compound  space group  case  functional  remark  result
CdIn₂O₄  I4₁/amd  substitutional Sr impurity at the Cd site (Sr_{Cd}), substitution level 1/4  HSE06  doubtful: it includes the strain energy of another functional's geometry  substitutional energy -3.4 eV
(010)-oriented VTaO₄ surface  P2₁/c  t_film = 4.7 Å  GAM  -  largest local spin magnetic moment μ_spin 1.926 Bohr magnetons
Y4InSnC2  P-6m2  (11-20) surface, 8.9 Å film  PBEsol  -  surface energy σ 1.2 J m-2
CaNi4Si6  I-42m  (001) surface, 8.4 Å film  PBEsol  -  WF 4.6 eV
Nb3SnS6  P6322  V substituting for Nb (site 2 of 2), 1 in 12  SG4  doubtful: it includes the strain energy of another functional's geometry  substitutional energy 0.7 eV
Fe₄Ir  I4/m  -  HSE06  -  magnetic moment 2.5 μ_B/atom
Ta3Te2  I4/mmm  sheet, 1 layer  rMS-RPBEl  -  density of electronic states g(E) within roughly 0.2 eV on either side of the Fermi level 0.445 states/eV per atom
TaMo₃W₂Al₂  I4mm  -  r2SCAN  -  volume per atom 16 Å^3/atom
(101)-oriented Ti₄PtZn surface  P4/mmm  t_film = 8.9 Å  rMS-RPBEl  -  WF 3.0 eV
La₂TiIr₄Ge₃  P-4m2  neutral interstitial H (Hᵢ), 30-atom supercell, referenced to the pure elements  r2SCAN+D3(BJ)  doubtful: it includes the strain energy of another functional's geometry  formation energy -0.3 eV
(001)-oriented YbNi₄As₂ surface  P4₂/mnm  t_film = 3.7 Å  r2SCAN+rVV10  -  density of electronic states g(E) within roughly 0.2 eV on either side of the Fermi level 2.340 states/eV per atom
(110)-oriented Nb₃V surface  Fm-3m  t_film = 6.8 Å  HLE17  -  density of electronic states g(E) within roughly 0.2 eV on either side of the Fermi level 1.593 states/eV per atom
Nb₅Mn  P4/mmm  neutral Nb vacancy defect (Vac_{Nb}) (next to 4 Mn and 10 Nb), 24-site supercell  HSE06  -  density of electronic states g(E) within roughly 0.4 eV on either side of the Fermi level 0.855 states/eV per atom
CaAg₂GeF₈  Cmmm  -  HSE06  -  volume per atom 16 Å^3/atom
Cs₄Pb₄I₃Cl₉  Pm  -  TM  doubtful: it includes the strain energy of another functional's geometry  formation energy per atom -1.5 eV/atom
TiPt₇  I4/mmm  -  MACE-MPA-0 (machine-learned potential)  without LO-TO splitting  highest Γ-point phonon frequency 211 1/cm
cubic perovskite BaNbO₃  -  substitutional Gd impurity at the Ba site (Gd_{Ba}), substitution level 1/8  PBEsol  doubtful  substitutional energy 1.2 eV
InGaS₃  Cmc2₁  -  LAK  -  CBM effective mass 0.29 m_e
(010)-oriented Hf₂O surface  Pnnm  t_film = 8.5 Å  N12-SX  -  WF 3.7 eV
Mg₃PdAl  Pmmn  -  r2SCAN  -  volume per atom 19 Å^3/atom
Sc₃ZrGe₂C₂  P3m1  substitutional Ti impurity at the Zr site (Ti_{Zr}), substitution level 1/4  rev-vdW-DF2  -  density of electronic states g(E) within roughly 0.4 eV on either side of the Fermi level 0.308 states/eV per atom
Pd₂Al  Pnma  -  HISS  -  density of electronic states g(E) within roughly 0.4 eV on either side of the Fermi level 0.274 states/eV per atom
NiPdPt₆Ge₄  Pm  -  SOGGA  doubtful: it relaxed to a cell whose proportions differ from the given one's by over 8%  formation energy per atom -0.4 eV/atom
(001)-oriented Pd₂Au₂AgCu₂ surface  C2/m  t_film = 5.9 Å  PBEsol  doubtful  density of electronic states g(E) within roughly 0.2 eV on either side of the Fermi level 0.367 states/eV per atom